formula & symmetry & case & functional & remark & result \\
\hline
VW3Se6Te2 & P-6m2 & - & rev-vdW-DF2 & doubtful: the average over energy may be far from the value at the Fermi level itself, and can even change the other way & density of states within about 0.4 eV of the Fermi level 0.218 states/eV per atom \\
TaTi3Li2O8 & P4_332, No. 212 & - & r2SCAN & - & energy of formation -2.96 eV/atom \\
ZrMn2Al5 & I4/mmm & - & PET-OMat-S (machine-learned potential) & - & volume 15.3 Å³/atom \\
MnZn12 & Im-3 & on the lattice of MnAl12 & r2SCAN & - & reflectance at 589 nm 81.49 %; refractive index at 589 nm 1.935; extinction coefficient at 589 nm 5.761; refractive index at 193 nm 0.326; extinction coefficient at 193 nm 1.767 \\